Calculated properties

Formula, Symmetry, Case, Theory, Remark, Result
L12 YPd3, Pm-3m, (111)-oriented surface, RPBE, "on (111), next to Pd and Y", "RPBE energy barrier for O2 dissociation from the molecularly adsorbed state 0.289 eV; E_ads(dissociated O2, adjacent fragments, RPBE) -3.18 eV"
Pd6Ag3Ge, P21/m, (31-1)-oriented surface, RPBE, "on (31−1), next to Pd", "RPBE energy barrier for O2 dissociation from the molecularly adsorbed state 0.70 eV; activation barrier E_a for dissociating gaseous O2 on the surface, calculated with the RPBE functional 0.34 eV; O2 dissociation TS energy (RPBE) 0.338 eV"
La3Pd4, R-3, (14-50) surface, RPBE, "on (14−50), next to La", RPBE energy barrier for O2 dissociation from the molecularly adsorbed state 0.022 eV
Pd5B2, C2/c, (100)-oriented surface, RPBE, "on (100), next to B and Pd", "RPBE energy barrier for O2 dissociation from the molecularly adsorbed state 0.258 eV; E_ads(dissociated O2, adjacent fragments, RPBE) -2.85 eV"
Pt2In3, P-3m1, (01-11)-oriented surface, RPBE, "on (01−11), next to In and Pt", "RPBE energy barrier for O2 dissociation from the molecularly adsorbed state 0.579 eV; activation barrier E_a for dissociating gaseous O2 on the surface, calculated with the RPBE functional 0.15 eV"
ScRh3Ga2, Cmmm, (010)-oriented surface, RPBE, "on (010), next to Ga and Rh", "RPBE energy barrier for O2 dissociation from the molecularly adsorbed state 0.16 eV; O2 dissociation TS energy (RPBE) -0.65 eV; E_ads(dissociated O2, adjacent fragments, RPBE) -2.50 eV"
Mn3Pd5, Cmmm, (221)-oriented surface, RPBE, "on (221), next to Mn and Pd", "RPBE energy barrier for O2 dissociation from the molecularly adsorbed state 0.096 eV; E_ads(dissociated O2, adjacent fragments, RPBE) -3.01 eV"
MnPd2, Pnma, (210)-oriented surface, RPBE, "on (210), next to Mn and Pd", "RPBE energy barrier for O2 dissociation from the molecularly adsorbed state 0.025 eV; E_ads(dissociated O2, adjacent fragments, RPBE) -3.61 eV"
ordered RhIn0.75Ga0.25, P4/mmm, (104)-oriented surface, RPBE, "on (104), next to In and Rh", "RPBE energy barrier for O2 dissociation from the molecularly adsorbed state 0.06 eV; E_ads(dissociated O2, adjacent fragments, RPBE) -2.92 eV"